Computed values

At the DFT-HSE06 level, the Li–S complex (LiAl–SN) in wurtzite AlN (charge +1, spin 1, about Cs symmetry, nucleus: Al with 4 N at 1.86 to 1.93 Å, 1.93 Å from the atom with the most spin, mean of 2 alike) (remark: the isotropic part lacks core polarization) shows an isotropic ²⁷Al HFCC of -11.3 MHz and a ²⁷Al anisotropic hyperfine constant b (A∥ = a + 2b) of 1.17 MHz.

At the LAK with a full core hole on r2SCAN geometries level, an O atom (of a hydroxyl; neighbours Zn at 1.97 Å (which has 4 O), Zn at 2.01 Å (4 O), Zn at 2.02 Å (4 O); H at 1.032 Å; 1.03 Å from the defect) at interstitial H (charge +1; as a hydroxyl; nearest metals Zn at 2.3 Å, Zn at 2.3 Å, Zn at 2.6 Å, Zn at 2.6 Å and Zn at 2.7 Å) in amorphous In-Zn oxide (In:Zn = 1:5) (remark: such values missed their lab check; a learned potential made the glass) shows an E<sub>onset</sub>(with defect) − E<sub>onset</sub>(without defect) for the same atom's O K-edge absorption of 2.13 eV and a change in oxygen K-edge X-ray absorption centroid energy from that of the same atom without the defect of 1.49 eV.

At the r2SCAN+rVV10 level, antipolar Pbca Hf<sub>0.5</sub>Zr<sub>0.5</sub>O<sub>2</sub> co-doped with 3.12% La on the cation sublattice and 1.56% F on the anion sublattice (zero pressure, one Zr<sub>16</sub>Hf<sub>15</sub>LaO<sub>63</sub>F SQS) shows an average effective coordination number of La of 6.9, a mean bond distance of La to its bonded neighbours of 2.361 Å, an average effective coordination number of Hf of 6.8, a mean bond distance of Hf to its bonded neighbours of 2.138 Å, an average effective coordination number of Zr of 6.8 and a mean bond distance of Zr to its bonded neighbours of 2.149 Å.

According to r2SCAN+rVV10, an orthorhombic (Pca2_1) Hf<sub>0.5</sub>Zr<sub>0.5</sub>O<sub>2</sub>(001) ferroelectric capacitor with W(110) electrodes at zero bias (8 cation planes thick, ordered alloy, bcc W strained to fit the film, abrupt single-domain model, polarization counted from cubic fluorite, with 1/2 O added and 1/2 H added for each outermost cation at its top interface, polarized toward the top interface) (remark: not checked against measurements) has an out-of-plane electric field E<sub>z</sub> inside the film (negative if antiparallel to P) of 0.9 MV/cm.

According to PBEsol ΔSCF on HSE06 geometries, a Ga atom (bonded to 5 O at 1.90 to 2.08 Å; 2.1 Å from the defect's centre; 7.0 Å into the β-Ga2O3 from the other interface) at an O vacancy (charge 0; 6.0 Å into the β-Ga2O3 from the interface) in a stack of Al<sub>2</sub>O<sub>3</sub> (amorphous) on Ga<sub>2</sub>O<sub>3</sub>(-201) (β phase) (remark: atoms' shifts narrowly missed their lab check; one small model of the interface; the glass has partly ordered) has a ΔBE of the Ga 2p level relative to the mean β-Ga<sub>2</sub>O<sub>3</sub> line without the defect of -0.03 eV, an initial-state part of the Ga 2p shift (relative to the mean line inside the β-Ga2O3 without the defect) of 0.29 eV and a final-state (screening) part of the Ga 2p shift (relative to the mean line inside the β-Ga2O3 without the defect) of -0.32 eV.

According to DFT-r2SCAN, Ge at the coincidence-site interface formed by joining Mo(110) to Ru(0001) (solute on the most open Mo site, 1.05 nm² per solute atom, 15:16 surface-cell match, 24.7° rotation, Ru strain 3% and 0.9%) (remark: not checked against measurements; an idealized interface, with no sites tried inside the Ru) has an energy of the segregated solute minus that of the solute on a substitutional site in bulk Mo of -0.54 eV.

At the PBEsol ΔSCF on r2SCAN+rVV10 geometries level, a surface Hf atom (bonded to 6 O, and to O of the adsorbate; 1.4 Å below the adsorbate-free surface's top heavy atom; one of 2 alike) beside the adsorbed product of the step CCTBA → CO* + C11H10Co2O5* (CCTBA dissociates at its Co-C bond) on clean (-111)-oriented monoclinic HfO<sub>2</sub> surface (θ = 0.76 nm⁻²) (remark: its lab check passed, but had no case like this; its calibration, in a metal, may not carry over; the product may have lower forms; less sure for a transition metal in a compound) shows a Hf 4f7/2 core ionization energy (relative to the vacuum level of the surface with no adsorbate, calibrated using one experimental peak) of 21.37 eV.

According to binary-encounter-Bethe (BEB) theory on G0W0 levels//ωB97X-D3(BJ), gaseous Rh(OH)2 (name: dihydroxorhodium) (remark: not checked against measurements) has a total ionization cross section at an incident electron energy of 70 eV of 10.4 Å², a total ionization cross section at an incident electron energy of 100 eV of 10.5 Å², a total ionization cross section at an incident electron energy of 200 eV of 8.82 Å², a total ionization cross section at an incident electron energy of 500 eV of 5.47 Å² and a total ionization cross section at an incident electron energy of 1000 eV of 3.39 Å².

At the rev-vdW-DF2 level, S substituting for one Si atom at a depth of 2.6 Å in Si/Ti-terminated Ti<sub>5</sub>Si<sub>3</sub>(0001) (remark: this method missed its lab check on pure metals; reference state: not fully relaxed) shows a solute segregation energy (zero at the corresponding site 5.1 Å deep, negative where this site is more stable) of -0.02 eV.

According to r2SCAN+rVV10, the band of the antisymmetric Al-O stretch of OH bonded to three Al (mixed with the bend of OH bonded to Al; motion of the slab's own bonds; 9 modes per cell) on hydroxylated α-Al<sub>2</sub>O<sub>3</sub>(0001) with terminal and bridging OH densities of 5.1 and 5.1 nm⁻² (slab model with a cell area of 1.4 nm²) has an avg. bond length (stretching bonds) of 1.846 Å, a Cartesian interatomic force constant along the bond of 8.5 eV/Å² and a fraction of the band's vibrational character from the assigned motion of 73 %.

According to one-shot HSE06 on r2SCAN+rVV10 orbitals and geometries, a free-standing TiO<sub>2</sub>(110) thin film (rutile, P42/mnm, 6 cation layers) (unpassivated slab, 2×1 in-plane supercell, 2 In in place of Ti and 1 missing O per 38 Å², dopants in the second cation plane) (remark: the same calculation in r2SCAN+rVV10 missed its lab check) has an In segregation energy relative to the film centre, negative when favourable of -0.162 eV per In.

According to HSE06 ΔSCF on r2SCAN+rVV10 geometries, a surface Si atom (bonded to 4 Si, and to S of the adsorbate; level with the adsorbate-free surface's top heavy atom) beside intact adsorbed EtSH on bare Si(111), with adatoms and rest atoms (2×2) (coverage 0.65 per nm²) (remark: its lab check passed, but had no case like this; the real surface's full reconstruction is left out; at best metastable, as a reacted form is lower) has a Si 2p3/2 core ionization energy (relative to the vacuum level of the surface with no adsorbate, calibrated using one experimental peak) of 105.07 eV and an E<sub>B</sub>(Si 2p3/2) − E<sub>B</sub>(substrate Si 2p3/2) of 0.97 eV.

According to PBEsol on r2SCAN geometries, Fe solute in cubic TiRu (Pm-3m) (chemical potentials bounded by the elemental phases or spontaneous vacancy formation, competing compounds not considered) (remark: the same calculation in r2SCAN missed its lab check; this route is in doubt) has a Q (V_Ru mechanism, equilibrium, Ru-rich, from the most stable site) of 7.10 eV, a Ru-rich equilibrium activation enthalpy of diffusion via V_Ti, with its most stable site as the zero of energy of 4.98 eV, a Ti-rich equilibrium activation enthalpy of diffusion via V_Ru, with its most stable site as the zero of energy of 5.35 eV and a Q (V_Ti mechanism, equilibrium, Ti-rich, from the most stable site) of 9.27 eV.

At the DFT-r2SCAN level, Pt solute in orthorhombic RhSi (Pnma) (chemical potentials bounded by the elemental phases or spontaneous vacancy formation, competing compounds not considered) (remark: not checked against measurements) shows an activation energy for interstitial diffusion at equilibrium under Rh-rich conditions, referenced to the most stable site of 3.47 eV and an activation energy for interstitial diffusion at equilibrium under Si-rich conditions, referenced to the most stable site of 5.16 eV.

At the HSE06 on r2SCAN geometries level, an O atom (bonded to 3 In and 1 Zn; 2.93 Å from the defect) at interstitial H (charge +1; as a hydroxyl; nearest metals Zn at 2.3 Å, Zn at 2.4 Å, In at 2.5 Å, Zn at 2.5 Å and Zn at 2.6 Å) in a-InZnO (In:Zn = 1:2) (remark: such values missed their lab check; a learned potential made the glass; the sign means little, as η is near 1) shows a C_Q(¹⁷O) of 2.44 MHz.

According to r2SCAN+rVV10, a substitutional O impurity at the Se site (OSe) in rock-salt PbSe (Fm-3m) has a d<sub>min</sub>(O–Pb), q = 0 of 2.31 Å and a displacement of O from the lattice site in charge state 0 of 0.74 Å.

At the DFT-r2SCAN level, migration of the Ag<sub>Ta</sub>–V<sub>Ta</sub> pair in bcc Ta (path: the lowest for long-range travel) (remark: the same calculation in PBEsol missed its lab check) shows a lowest principal component of the activation elastic dipole tensor, transition state minus the orientation average of the ground state (positive if the crystal expands) of -1.4 eV, a second-largest eigenvalue of the migration dipole tensor P<sub>sad</sub> − ⟨P<sub>gs</sub>⟩, ground state averaged over its orientations, positive sign for dilation of 3.7 eV and a highest principal value of the activation elastic dipole tensor (saddle point minus orientation-averaged ground state, positive for expansion) of 3.7 eV.

According to BEEF-vdW on rev-vdW-DF2 geometries, an ordered monolayer of the phosphonic acid C11H26NO3P (R-PO(OH)2 → RPO3H* + ½ H2, R = 11-aminoundecyl) on unmodified nickel (111) (Γ = 4.81 molecules nm⁻², 1/cell) (remark: this kind of calculation missed its lab check; such changes were mostly too negative) has a change in work function after coating (Δφ) of -1.67 eV.

At the PBEsol on HSE06 geometries level, Ge on C's site next to interstitial C in C (Fd-3m) (charge -1, spin 1/2, about Cs symmetry, nucleus: C with 3 C at 1.33 to 1.44 Å and 1 Ge at 2.08 Å, part of the defect, 1.33 Å from the atom with the most spin) shows an A<sub>iso</sub>(¹³C) of -19.5 MHz, a dipolar part of the ¹³C hyperfine interaction, (A∥ − A<sub>iso</sub>)/2 of -2.36 MHz and an integrated spin magnetization in the atom's Voronoi volume of 0.008 electrons.

According to PBEsol on rescaled r2SCAN geometries, (111) cleavage through a layer of interstitial H in cubic Rh (Fm-3m) (H coverage 8.0 atoms nm⁻² or 1 per 2 primitive 1×1 cells, no net cell charge, cleavage through a 2.19 Å interlayer gap) has a change in relaxed work of separation per H atom (bulk-to-surface segregation energy, negative if embrittling) of -0.77 eV and a relative change in relaxed W<sub>sep</sub> vs. the pure crystal of -20.2 %.

According to DFT-r2SCAN, the Sn–vacancy complex (SnGa–VGa) in monoclinic ZnGaInO<sub>4</sub> (P2/m) (ordered cation arrangement, net magnetization 1 μB (q = -1), 0 μB (q = -2)) (remark: one charge is never the lowest (negative U); such values missed their lab check) has an E<sub>rel</sub> (q = -1, from the q = -2 geometry) of 0.41 eV, an electron–phonon coupling strength (Huang–Rhys factor) in charge state -1, from the geometry of charge state -2 of 8.9, an effective phonon frequency ħΩ for charge state -1 in the -1/-2 configuration coordinate diagram of 28 meV, an E<sub>rel</sub> (q = -2, from the q = -1 geometry) of 0.44 eV, an electron–phonon coupling strength (Huang–Rhys factor) in charge state -2, from the geometry of charge state -1 of 9.8 and an effective phonon frequency ħΩ for charge state -2 in the -1/-2 configuration coordinate diagram of 29 meV.

At the r2SCAN-D4/SMD//B3LYP-D4 level, the aqueous reaction NH2OH + H16Si10 (SMILES [SiH2]1[SiH]2[SiH2][SiH]3[SiH2][SiH]1[SiH2][SiH]([SiH2]2)[SiH2]3) → H17NOSi10 (SMILES NO[Si]12[SiH2][SiH]3[SiH2][SiH]([SiH2][SiH]([SiH2]3)[SiH2]1)[SiH2]2) + H2 (purely implicit solvation in pure water, undissociated molecules at 1 M) (remark: checked against only a few measurements) shows a ΔG at 25 °C of -35.6 kJ/mol.

According to DFT-HSE06, interstitial O near the SiO<sub>2</sub>/4H-SiC interfaces on both polar faces (3.9 Å deep in amorphous SiO<sub>2</sub>, counted from interface 2 (C face (000-1) of 4H-SiC), coordinated by 2 Si at charge 0, by 2 Si at charge -2) (remark: one site in one model; includes a wider rearrangement of the stack; its rebonding leaves an atom further out short of a bond; the defect moves or rebonds away from this site; not converged with the cell's size; its depth differs with its charge; this method missed its lab check) has a U_eff = E(q+1) + E(q−1) − 2E(q) at q = -1 of 0.20 eV.

According to ωB97M-V//ωB97X-D3(BJ), the gas-phase dissociation Mg(tBu)2⁺ → Mg(tBu) + tBu⁺ (remark: not checked against measurements) has a 0 K dissociation energy of 1.73 eV.

At the RPBE level, Ni3Si (Pm-3m) (L12 structure, in tension along [100], other stresses relaxed) (remark: past the first instability in r2SCAN) shows a true stress in tension at 35% strain of 35.0 GPa and a true stress in tension at 37.5% strain of 34.1 GPa.

At the RPBE at r2SCAN's lattice level, the Ga–H complex (Ga<sub>As</sub>–H<sub>i</sub>) in zinc-blende GaAs (Cs-symmetric defect, net charge -1) (remark: the cell may be too small) shows an average distance between the defect H and its 2 neighbouring Ga atoms in a supercell of 64 lattice sites sampled at a single k-point of 1.679 Å.

At the DFT-HSE06 level, a substitutional Pd impurity at the Si site (PdSi) in tetragonal ZrSiO<sub>4</sub> (I4<sub>1</sub>/amd) (chemical potentials referenced to the elemental phases) (remark: a hybrid suits this metal reservoir poorly; not checked against measurements) shows a defect formation energy of the -3 charge state for E<sub>F</sub> at the valence band edge of 21.77 eV and a defect formation energy of the -4 charge state for E<sub>F</sub> at the valence band edge of 27.49 eV.

At the DFT-r2SCAN level, B trapped at a vacancy of Ta in Ta4N5 (I4/m) (B next to 3 N) (remark: rough, from a coarse k-mesh) shows an Ω<sub>rel</sub> of -1.2 Å^3.

According to r2SCAN+rVV10, the reaction Sr-O + HCl → Sr-Cl + H-O of one molecule with one Sr-O bond in amorphous-phase SrTiO<sub>3</sub> (at one 2.44 Å bond picked for a low product, with the attacked Sr bonded to 7 O, and the leaving O to 1 Ti and 3 Sr at angles of 100°, 105° and 111° to the bond, in the product) (remark: a learned potential made the glass; other bonds change too; the molecule splits at another bond first; the attacked bond doesn't fully break) has a Sr–O distance for the scissile bond (attacked to departing atom) of 2.51 Å, a distance between the attacked Sr and the Cl of the molecule of 2.97 Å, an internuclear distance r from the transferred H to the Cl of the attacking molecule of 5.96 Å and a leaving O–transferred H separation of 0.97 Å.

At the ωB97M-V/SMD//B3LYP-D4 with no outer waters level, aqueous-phase [Ag(C<sub>2</sub>H<sub>3</sub>N<sub>3</sub>)<sub>2</sub>]+ (linear, singlet, ligand bound by 2 ring N, protonated at ring N ×2; ligand, in any protonation state: 1,2,4-triazole) shows a HOMO energy level (E<sub>HOMO</sub>) of -10.096 eV, an E(LUMO) (may correspond to a diffuse state) of 0.824 eV, an implicit-solvent free energy of solvation of -243.8 kJ/mol and a dipole moment relative to the centre of mass of 2.84 D.

At the harmonic transition-state theory on r2SCAN+rVV10//rev-vdW-DF2 level, the reaction MoH2(NH3)Cp2* → MoH2Cp2* + NH3* on Mo/N-terminated β-Mo2N(001) (remark: the same calculation in rev-vdW-DF2 missed its lab check on barriers; an adsorbate's ring lies on the surface, and has nearly left its metal; the barrier may be far too high, as the path may not begin at the reactant's lowest pose) shows a log10(k<sub>1</sub>/s⁻¹), forward step, T = 200 °C of -1.8, a log10(k<sub>1</sub>/s⁻¹), forward step, T = 300 °C of 0.9 and a log10(k<sub>1</sub>/s⁻¹), forward step, T = 400 °C of 2.7.

At the DD-r2SCAN level, an In antisite on the P site (InP) in zinc-blende InP (net spin moment: 3 μB for charge +1, 2 μB for charge 0) (remark: from an extrapolated curve; such barriers missed their lab check, and real ones can be far lower) shows a classical barrier to electron trapping by the defect in charge state +1, from configuration-coordinate curves of 0.21 eV.